Calculated properties

* corundum (aluminum oxide), P on the O site, net spin 0 μB at charge +1 and 1 μB at charge 0: HSE06 (remark: a lower electronic state was found; such barriers missed their lab check, and real ones can be far lower) classical thermal barrier for electron capture from the 1D configuration-coordinate model, starting charge state +1 0.33 eV, Eb (Marcus), electron capture, q = +1 0.35 eV
* gadolinium-doped ZrO2 in the polar Pca2_1 phase, Gd on 6.25% of cation sites with compensating V_O on 1.56% of O sites, (111) film at +1% biaxial strain, one quasi-random Zr30Gd2O63 cell, uniform polarization reversal through the tetragonal structure: r2SCAN+rVV10 (remark: this method missed its lab check; the tetragonal structure is distorted; real films switch at far lower fields) forward-switching intrinsic Ec, from the steepest gradient of the energy–polarization path 7.4 MV/cm, intrinsic coercive field from the maximum slope of the switching path, backward 5.1 MV/cm
* amorphous In-Ga-Mg oxide (In:Ga:Mg = 1:1:1): r2SCAN (remark: a learned potential made the glass; not checked against measurements) mean me* 0.287 m_e, high-frequency relative permittivity (ε∞) 3.67, density 5.20 g/cm³
* silicon (Si), defect pair of a substitutional As atom and a substitutional Pt atom, charge -1, spin 1, about C3v symmetry, nucleus: Si with 4 Si at 2.36 Å, 5.93 Å from the atom with the most spin, mean of 6 alike: HSE06 (remark: the ground state is unsure; sensitive to the k-mesh) spin-up minus spin-down electron count in the atom's Voronoi cell 0.035 electrons, local s-channel spin population (PAW-sphere projection) 0.005 electrons, p-orbital spin population in the atom's PAW sphere 0.012 electrons, Nd↑ − Nd↓ in the atom's PAW sphere 0.001 electrons